Computed values

r2SCAN+rVV10 gives GeAs2Te4 (R-3m) (-3.6% uniaxial strain along [1-100], other dimensions held) a lowest optical phonon at the zone centre (negative if imaginary) of -63.82 cm⁻¹.
HSE06 predicts that Ca2Au3 (P-3m1) has a lowest optical phonon at the zone centre (negative if imaginary) of 29.97 cm⁻¹.
PBEsol predicts that SrPdCuGe2 (No. 119) has a lowest optical phonon at the zone centre (negative if imaginary) of 41.59 cm⁻¹, a resistivity from phonons at 300 K (in the basal plane) of 28.77 μΩ cm, a resistivity from phonons at 300 K (along c) of 17.99 μΩ cm, an electron-phonon coupling constant λ of 0.667 and an electrons' mean free path at 300 K of 5.391 nm.
PBEsol predicts that TiVGe (I4/mmm) (+1% uniaxial strain along [100], other dimensions held) has a lowest optical phonon at the zone centre (negative if imaginary) of 130.0 cm⁻¹.